DFT results

* Ag3 Al2 Sr1 (space group No. 191), ε_[0001] = +1.5%, uniaxial: r²SCAN avg. transverse strain εT -0.516 %
* Sc2CoSnGe (space group C2/m): HSE06 mean density of states in a window of roughly ±0.2 eV centred on EF 0.350 states/eV per atom
* B1 Co6 Hf2 (space group No. 225): LDA magnetic moment per atom 0.00 Bohr magnetons per atom
* Ga1 Ge1 Mo3 Nb3 (space group No. 146): PET-OMAD-S (machine-learned potential) mean atomic volume 15.7 Å3/atom
* Pt1 Ru9 (space group No. 187): r²SCAN a-axis length 2.715 angstrom, lattice constant c 21.52 angstrom, ρ 13.35 g/cm^3, avg. NN distance rNN 2.631 angstrom, shortest bond length from Pt to its first coordination sphere 2.715 angstrom, maximum distance from Pt to its first-shell neighbors 2.778 angstrom
* WMoCr2C2 (space group Pm): r²SCAN θD from elastic constants 585.2 K
* Cr2 Hf1 N5 Ti2 (space group No. 160), +1.6% equibiaxial strain in (0001): LDA calculated bandgap 0.00 eV
* La1 N1 O2 Zr1 (space group No. 24): PBEsol directional harmonic mean hole mass ⟨1/mh*⟩⁻¹ 1.180 mₑ
* I2 K1 Tl1 (space group No. 166), at 2 GPa: PBEsol CBM effective mass 0.35 mₑ
* C3 Ge4 Hf1 Si6 (space group No. 160): PBEsol heat of formation 0.23 eV atom⁻¹
* scheelite-type SrZnF4, (100) biaxial strain, ε∥ = +1.5%, ε⊥ = 0: PBEsol lowest photon energy hν with α ≥ 10 μm⁻¹ 6.093 eV, reflectance R at λ = 589 nm 4.493 %, real part of the complex refractive index at 589 nm 1.538, extinction coefficient k at 589 nm 0.000, real part of the complex refractive index at 193 nm 1.725, extinction coefficient k at 193 nm 0.188 [experiment: unstrained SrZnF4 (I41/a): refractive index = 1.455 (at 589 nm)]
* Fe8 Pd1 Pt3 (space group No. 10): PET-OMat-S (machine-learned potential) G_VRH 47.79 GPa, VRH Young's modulus 128.7 GPa, νH 0.346, polycrystalline P-wave velocity 4.147 km s⁻¹, polycrystalline transverse sound velocity 2.011 km s⁻¹, θD from elastic constants 283.8 K